Calculations on tetragonal CuAlSnS4 in #82 with DD-r2SCANH with spin-orbit coupling yield a calculated band gap of 2.55 eV. Calculations on the monoclinic HfSe2S(001) surface in #11 with r2SCAN+rVV10 yield a surface energy of 0.18 J/m². Calculations on tetragonal lithium nickel vanadate in #91 with r2SCAN+rVV10 yield a shear modulus of 76 GPa and a Young's modulus of 192 GPa. With DFT (r2SCAN), we obtain for tetragonal Cu4O3 in #141 a net magnetic moment of 0.00 μB per atom. With DFT (r2SCAN), we obtain for Zr2O(AsO4)2 in C2/m a formation energy of -2.46 eV per atom. With r2SCAN+U, we obtain for triclinic Ca4Ni4CrO3(PO4)(P2O7)3 in #1 a calculated band gap of 1.31 eV. Calculations on trigonal BaCaMg4N4 in #164 with DD-r2SCANH with spin-orbit coupling yield an excess of the least direct gap over the band gap by DD-r2SCANH of 0.34 eV. With DFT (r2SCAN), we obtain for cubic Mg4Ir7As6 in #229 (face: (1 0 0)) a mean surface energy of the equilibrium shape of 1.10 J/m², a flatness of the equilibrium shape of 1, an elongation of the equilibrium shape of 1, a sphericity of the equilibrium shape of 0.95, a formation energy of a 5 nm particle of -0.366 eV per atom and a share of the equilibrium shape on {100} of 0.0 %. With DFT (r2SCAN), we obtain for the orthorhombic Cu4Al3(710) surface in #63 a work function of 4.39 eV. Calculations on the rhombohedral KSn6Ge24MoTe32(10-11) surface in #160 with r2SCAN+rVV10 yield a surface energy of 0.31 J/m². Calculations on hexagonal NaAg3Ge2O6 in #182 with DD-RSH-CAM with spin-orbit coupling yield a calculated band gap of 2.44 eV. Calculations on tetragonal Sr16Ti7IrO31F in #99 with r2SCANh yield a formation energy of -3.25 eV per atom. With RPBE, we obtain for the hexagonal AcPtSn(11-21) surface in #189 an adsorption energy of C by RPBE of 3.43 eV. Calculations on the orthorhombic Sc4GeSe3(011) surface in #58 with DFT (r2SCAN) yield an adsorption energy of whole NH3 in r2SCAN of -1.15 eV. With hybrid DFT (HSE06), we obtain for tetragonal AgCuGaAlTe4 in #82 a volume of 29.2 Å³ per atom. Calculations on Cu18MnIn9Ga7HfO36 in P3m1 with DFT (r2SCAN) (remark: or more) yield a hole mass in the heaviest direction of 50 mₑ. With DFT (r2SCAN), we obtain for hexagonal BaAlSi in #187 a bulk modulus of 52 GPa. With DFT (r2SCAN), we obtain for rhombohedral Zn5Ga2O8 in #160 a net magnetic moment of 0.00 μB per atom. With DFT (r2SCAN), we obtain for AcMo6Se8 in R-3 (remark: the magnetic order is undecided) a largest atomic moment of 0.07 μB, a magnetisation of 0.03 T, a size of the spin polarisation at Fermi level of 22 % and a lead of parallel spins over the best other order of 2 meV per magnetic atom. Calculations on orthorhombic Cd4Al6O13 in #45 with hybrid DFT (HSE06) yield a calculated band gap of 3.15 eV. With DFT (r2SCAN), we obtain for the tetragonal Al4SnSb2Te(110) surface in #111 a surface energy of 0.60 J/m². With r2SCAN+U, we obtain for triclinic Lu2Co(SO4)2(TeO3)2 in #2 a calculated band gap of 3.59 eV. Calculations on the orthorhombic MnFeB(131) surface in #69 with RPBE (remark: on (131), next to Fe and Mn, at a higher saddle than the lowest, with the bond at 1.77 Å) yield a transition-state energy for splitting N2 in RPBE of 0.52 eV. Calculations on GdAl23GeSi5O48 in P1 with DFT (r2SCAN) yield a calculated band gap of 4.22 eV. With r2SCANh, we obtain for TiGeO4 in P2/c a formation energy of -2.57 eV per atom. With r2SCAN+rVV10, we obtain for orthorhombic LiMgGeO2(BO3) in #55 an energy above competing phases of 3 meV/atom. With r2SCAN+rVV10, we obtain for tetragonal Ba4NiSe3 in #139 a net magnetic moment of 0.00 μB per atom. With DFT (r2SCAN), we obtain for Na4IrO5 in I4 a largest atomic moment of 1.03 μB, a magnetisation of 0.00 T and a lead of parallel spins over the best other order of -25 meV per magnetic atom. Calculations on MnFe2B3 in Cmcm with DFT (r2SCAN) yield a bulk modulus of 237 GPa. With DFT (r2SCAN), we obtain for the alpha-BaCu2Se2(111) surface a surface energy of 0.53 J/m². With DFT (r2SCAN), we obtain for orthorhombic Sm5NiBi2 in #55 a formation energy of -0.72 eV per atom. With r2SCAN+rVV10, we obtain for monoclinic Y6C5 in #12 (treated as non-magnetic) a volume of 19.3 Å³ per atom.